Computed values

compound; space group; case; functional; remark; result
sapphire (Al2O3); -; substitutional bromine impurity at the oxygen site (Br_O), net spin moment: 2 μB for charge +3, 1 μB for charge +2; DD-r²SCAN; "one charge is never the lowest (negative U); the spin is unsure; from an extrapolated curve; such barriers missed their lab check, and real ones can be far lower"; Eb,p (classical, CC diagram, q = +2 before capture) 0.01 eV
SiC; P63mc; O on C's site at the stacking fault (4,1) on (0001), 4H polytype, Zhdanov numbers counted towards the Si face, charge 0; r²SCAN (VASP); "not checked against measurements; a lower structure may be missing"; stacking-fault segregation energy (site closest to the fault plane, bulk k-site reference, negative if favorable) -0.273 eV
Q³ α-cristobalite SiO2(101) surface (4.9 SiOH nm⁻²); -; "band of the rock of CH2 bonded to two C (mixed with the rock of CH3 bonded to C; one mode per cell) at the reacting site after the step O-H* + Ru(EtCp)(dmpd) → O-Ru(EtCp)* + Hdmpd (dmpd = 2,4-dimethylpentadienyl), slab model with a cell area of 1.6 nm²"; rev-vdW-DF2; "such values missed their lab check in r2SCAN+rVV10; the product may have lower forms"; harmonic normal-mode frequency 768 cm^-1
amorphous In-Ga-Zn oxide (In:Ga:Zn = 2:2:1); -; O atom (neighbours Ga at 1.85 Å (which has 4 O), Ga at 1.87 Å (5 O), Ga at 2.07 Å (5 O)), defect-free, quenched sample 3, 1 eV broadening, energy scale calibrated to ZnO's measured peak; LAK with a full core hole on r²SCAN geometries; "such values missed their lab check; a learned potential made the glass"; "oxygen K-edge XAS onset (0.25 Mb cross-section threshold) 532.52 eV; O K-edge XAS intensity-weighted average energy (IWAE, 528–548 eV) 538.56 eV; photon energy of the 1st of 4 absorption maxima at the oxygen K edge 534.8 eV; O K-edge NEXAFS peak energy (2nd peak out of 4) 538.3 eV; O K-edge photoabsorption peak location (no. 3 of 4) 540.4 eV; X-ray absorption peak energy Ep (O K edge, 4th of 4 peaks) 545.7 eV"